Calculated properties

Crystal  Space group  Functional  ΔH_f [eV atom⁻¹]
Ir2B3  P6_3/mmc  SCAN+rVV10  -0.1
Rb2PdF2I2  Pmm2  PBEsol  -1.6
Zn2PtBaGe  I4mm  MS0  -0.5
Ga6ZnSiN8  P-42m  r2SCAN  -0.7
AuBaH3  R3m  PBEsol  -0.4
Al4V2Sc  I4/mmm  r2SCAN  -0.4
ZnMnV  I4mm  optB88-vdW  -0.1
ordered MgS0.8Se0.2  I4/mmm  r²SCAN+rVV10  -1.7
PtZrGe  P-6m2  r2SCAN  -1.0
SnHgCu2S3Te  Cm  PET-MAD-S 1.6 (machine-learned potential)  -0.3
CuNi2Co3  P4/mmm  MACE-MPA-0 (machine-learned potential)  0.1
PtV3B4  Pmmm  PBEsol  -0.7